First-principles data

According to ωB97M-V/C-PCM//B3LYP-D4, F⁻ attack on a Sn(OH)-OSnOH cluster representing SnO with Sn–O bond rupture in aqueous medium (3 further explicit waters, etchant at 1 mol/L, a path on which the metal first binds the new group) (remark: this method missed its lab check; the change with temperature is unreliable; the metal has fewer neighbors than in many solids, so may react far more easily than its film; the metal may hold too few waters; ωB97M-V's barriers on metals are below measured ones; forms with a further bridge, which can be much lower, were left out) has a log10 of the reaction rate per bond in 1/s from the Eyring equation at 80 °C with 1 M etchant of 9.5.

At the r²SCAN+rVV10//rev-vdW-DF2 level, H loss from H2O* to give OH* and H* on the Si-terminated (112) facet of tetragonal-phase WSi2 already carrying 14.5 O adatoms per nm² (1.24 nm² cell) (remark: the same calculation in rev-vdW-DF2 missed its lab check on clean surfaces' barriers; the layer has a lower arrangement that the search missed; the surface itself rearranges; the layer rearranges into a higher form than its reference, and a lower one may exist; may include a further rebuilding of the surface; only an estimate, as no saddle converged) shows a ΔETS relative to the clean surface (gas-phase reference for both) of 0.07 eV.

At the r2SCAN meta-GGA level, Hf_Ti in Ti2N in P4_2/mnm, #136 (remark: not checked against measurements) shows a heat of solution of hafnium (references: bulk Hf and bulk Ti) of 0.48 eV.

According to HSE06 hybrid DFT, Pt_Cd in Mg3CdTe4 in P-43m, #215 (an ordered alloy) has a Pt–Te nearest-neighbour bond length for charge +1 of 2.65 Å, an off-center displacement of Pt (charge state +1) of 0.02 Å, a Pt–Te nearest-neighbour bond length for charge 0 of 2.65 Å, an off-center displacement of Pt (charge state 0) of 0.26 Å, a Pt–Te nearest-neighbour bond length for charge -1 of 2.68 Å and an off-center displacement of Pt (charge state -1) of 0.04 Å.

At the DFT (PBEsol) level, 2-atom titanium cluster on the (111) surface of rhodium (lowest flat-lying form) shows a shortest intracluster Ti–Ti distance of 3.27 Å, a shortest adsorbate–Rh(surface) distance of 2.21 Å, a Bader charge transfer from the cluster to the support (positive when the cluster loses electrons) of 2.15 e, a μ_spin(cluster), Hirshfeld of 0.0 μ_B and an adhesion energy of the cluster to the support, without cluster relaxation energy (positive = attractive) of 12.28 eV.

According to HSE06 on r²SCAN+rVV10 geometries, w-ZnO with 4.17% Si and 4.17% compensating vacancies on the cation sublattice (stress-free, one quasi-random Zn44Si2O48 cell, uniform polarization reversal through the layered hexagonal structure) (remark: not checked against measurements) has a polarization reversal barrier of 119.3 meV per formula unit.

According to r²SCAN+rVV10//rev-vdW-DF2, the SiH3N(CH3)2* → N(CH3)2* + SiH3* step on Si-terminated C54 TiSi2(111) at a CH3CH(CH3)O pre-coverage of 4.4 nm⁻² (1.36 nm² cell) (remark: the same calculation in rev-vdW-DF2 missed its lab check on clean surfaces' barriers; the layer has a lower arrangement that the search missed; the surface itself rearranges; counts from the reactant's rearranged layer; the top may be too high, as its layer is in a higher form than the reactant's; the search may have missed a lower arrangement of the layer; it binds differently on the clean surface; the clean surface's value is doubtful) has a ΔETS relative to the clean surface (gas-phase reference for both) of 3.34 eV.

According to r2SCAN meta-GGA, α-Ga2O3 (R-3c) with Sb/(Sb+Ga) = 3.12% (1.3×10²¹ cm⁻³) (periodic array of neutral dopants, at the undoped r2SCAN lattice, no spin-orbit coupling) (remark: not checked against measurements; one dopant per cell can't show mixed charge states) has a number of free charge carriers in the host bands per impurity atom of 0.00.

According to rev-vdW-DF2 with HSE06 band edges, Zr_Al in InAl3As4 in P-43m, #215 (an ordered alloy, with the pure elements as reservoirs) (remark: not checked against measurements) has a defect formation energy with EF halfway between the VBM and CBM of 0.93 eV and a stable charge state q at midgap EF of 1 e.

At the LAK on r²SCAN geometries level, a Ga atom (bonded to 5 O; to 4 O without the defect; 2.44 Å from the defect) at interstitial H (charge +1; as a hydroxyl; nearest metals Ga at 2.4 Å, Zn at 2.7 Å, Ga at 2.8 Å, Zn at 2.8 Å and Ga at 3.4 Å) in amorphous gallium-zinc oxide (1:1 Ga:Zn) (remark: such values missed their lab check; a learned potential made the glass) shows a C_Q (e²qQ/h) of ⁷¹Ga of 19.4 MHz.

According to optB88-vdW//rev-vdW-DF2, I/MoSi2(112) (tetragonal, Si termination, Cl precoverage 8.1 nm⁻²) (1.24 nm² cell) (remark: the same calculation in rev-vdW-DF2 missed its lab check on clean surfaces; the surface itself rearranges; the layer rearranges into a higher form than its reference, and a lower one may exist; the layer has a lower arrangement that the search missed; may include a further rebuilding of the surface) has a chemisorption or physisorption energy (negative if bound) of -1.44 eV and a change in adsorption energy relative to the clean surface (positive = weaker binding) of 1.29 eV.

At the r²SCAN+rVV10 + harmonic transition-state theory on rescaled rev-vdW-DF2 geometries and vibrations level, outward diffusion of N at the Si/Ti-terminated TiSi(210) surface (axes b < c < a, 1.0 N atoms/nm², from its most stable site 2.15 to 4.3 Å deep to that up to 2.15 Å deep) (remark: not checked against measurements) shows a decadic logarithm of the 200 °C rate coefficient in s⁻¹ of 4.3, a decadic logarithm of the 300 °C rate coefficient in s⁻¹ of 5.8 and a decadic logarithm of the 400 °C rate coefficient in s⁻¹ of 6.8.

At the r²SCAN with a full core hole level, an O atom (neighbours Ga at 1.81 Å (which has 4 O), Ga at 1.83 Å (4 O), Zn at 2.04 Å (5 O)) in amorphous gallium-zinc oxide (2:1 Ga:Zn) (defect-free, quenched sample 7, 1 eV broadening, energy scale calibrated to ZnO's measured peak) (remark: not checked against measurements; a learned potential made the glass) shows a X-ray absorption cross-section σ at O K-edge peak 1 of 3 of 0.97 Mb, a σ_abs at O K-edge peak 2 of 3 of 0.96 Mb and a photoabsorption cross-section σ at the 3rd of 3 O K-edge peaks of 0.37 Mb.

At the transition-state theory on PBEsol level, a germanium adatom on palladium (100) (remark: the same calculation in r2SCAN+rVV10 missed its lab check on barriers) shows a single-path hopping rate in the most favorable direction at 25 °C of 1.7e-08 s⁻¹, a single-path hopping rate in the most favorable direction at 100 °C of 0.00022 s⁻¹, a single-path hopping rate in the most favorable direction at 250 °C of 11 s⁻¹ and a single-path hopping rate in the most favorable direction at 400 °C of 4200 s⁻¹.

According to RPBE + harmonic transition-state theory on rescaled r²SCAN geometries and vibrations, diffusion of interstitial nitrogen in Ti2AlC in P6_3/mmc, #194 (in the fastest direction, within the (001) plane) (remark: not checked against measurements; most of the impurity would be trapped at vacancies, so a measured diffusivity would be lower; reaching this path from the most stable site may cost more) has a log10 diffusivity (m²/s, T = 100 °C) of -22.2, a log10 diffusivity (m²/s, T = 400 °C) of -14.8, a log10 diffusivity (m²/s, T = 800 °C) of -11.3, an effective activation energy of diffusivity, −kB d(ln D)/d(1/T), at 400 °C of 1.23 eV and a log₁₀[D₀/(m² s⁻¹)] at 400 °C of -5.5.

According to r2SCAN meta-GGA, O vacancy with added H near the amorphous Al2O3/amorphous SiO2 interface (1.7 Å into the amorphous SiO2 from interface 1) (remark: one site in one model; one charge is only metastable; the same calculation in HSE06 missed its lab check) has a thermodynamic charge-state transition energy (+1/0) measured from the valence band top of amorphous Al2O3 of 4.94 eV.

According to r²SCAN+rVV10//rev-vdW-DF2, the reaction Co(tmeda)Cl2(g) → Co(s) + CH3N(CH3)CHCHN(CH3)CH3(g) + Cl2(g) + H2(g) (tmeda: tetramethylethylenediamine) (remark: this method missed its lab check, putting depositions too far uphill) has a reaction energy (electronic) of 4.61 eV, a Gibbs free energy change at 200 °C for gaseous reactants and products each at 1 bar of 2.98 eV, a Gibbs free energy change at 300 °C for gaseous reactants and products each at 1 bar of 2.71 eV and a Gibbs free energy change at 400 °C for gaseous reactants and products each at 1 bar of 2.43 eV.

According to HSE06 hybrid DFT, the Sc_Hf–C_O complex in ferroelectric orthorhombic HfO2 (charge 0, spin 1/2, on the O site with 3 Hf at a mean 2.10 Å, about C1 symmetry, nucleus: Sc with 6 O at 2.05 to 2.31 Å and 1 C at 2.21 Å, part of the defect, 2.21 Å from the atom with the most spin) (remark: transition-metal guests' couplings missed their lab check; this charge is never the stable one; the electron may be partly the host's own) has a weakest principal component of the scandium-45 hyperfine interaction of -2.88 MHz, a ⁴⁵Sc A-tensor principal component of intermediate magnitude of -4.97 MHz, a largest-magnitude principal value of the ⁴⁵Sc hyperfine tensor of 9.80 MHz and a core-polarization contribution to the ⁴⁵Sc isotropic hyperfine coupling constant of -2.42 MHz.

According to LDA + Landauer transport, substitutional Mn (Ni site) at the (111) twin boundary of NiSi in the MnP structure (2.63 solute atoms per nm²) (remark: the same calculation in r2SCAN missed its lab check on pure metals' clean boundaries; what a magnetic solute adds depends strongly on the functional; may not be converged) has a RA of the spin-up channel alone of 3.11 fΩ m² and a spin-down RA product of 3.86 fΩ m².

At the DD-PBE0 on HSE06 geometries level, the V_Al–Si_Al complex in wurtzite AlN in P6_3mc, #186 (charge +1, spin 3/2, about C1 symmetry, nucleus: Al with 4 N at 1.87 to 1.89 Å, 1.87 Å from the atom with the most spin) (remark: the ground state is unsure; the sign means little, as η is near 1) shows a ²⁷Al nuclear quadrupole coupling constant (NQCC) of -2.76 MHz.

At the HSE06 hybrid DFT level, Re_Ge in Ge4SeS3 in P-1, #2 (an ordered alloy, on the 2i site with 2 S + 1 Se neighbours at a mean 2.48 Å) shows a highest thermodynamically stable charge state of 1 e and a lowest value of q among the stable charge states of -1 e.

At the TASK on r²SCAN+rVV10 geometries level, a wurtzite Al0.67Sc0.33N(0001) film sandwiched between two Pt(111) electrodes under short-circuit boundary conditions (8 cation planes thick, ordered alloy with zigzag chains of the rarer cation, fcc Pt strained to fit the film, abrupt single-domain model, with Ta in place of the metal of the electrode's first plane at its top interface, polarized toward the top interface) (remark: not checked against measurements; an electrode reconstructed) shows a change in the top-interface n-type Schottky barrier height relative to the unmodified interface of -0.53 eV.

At the r2SCAN meta-GGA level, a Ga atom (bonded to 4 O; 3.61 Å from the defect) at an O vacancy (charge +2; the missing O was bonded to 2 Ga and 1 Zn; nearest metals Ga at 1.6 Å, Ga at 2.4 Å, Zn at 2.8 Å, Ga at 3.4 Å and Ga at 3.6 Å) in amorphous gallium-zinc oxide (5:1 Ga:Zn) (remark: such values missed their lab check; a learned potential made the glass) shows a C_Q (e²qQ/h) of ⁷¹Ga of -11.1 MHz and an EFG tensor asymmetry of 0.45.

According to LAK on r²SCAN+rVV10 geometries, I-doped 2H-MoS2 (P63/mmc, 6.25% of S sites substituted, 2.3×10²¹ cm⁻³) (bulk layered crystal, periodic array of neutral dopants, at the undoped r2SCAN+rVV10 lattice, no spin-orbit coupling) (remark: not checked against measurements) has a shift of the valence band maximum on doping, referenced to the host atomic cores of 0.001 eV, a valence-band-edge spectral weight after doping of 93 %, an I contribution to the valence band maximum of 0.4 %, a CBM shift upon doping, with host-core alignment of -0.204 eV, a fraction of spectral weight preserved at the conduction band edge of 86 % and an I-projected weight of the conduction-band edge of 5.0 %.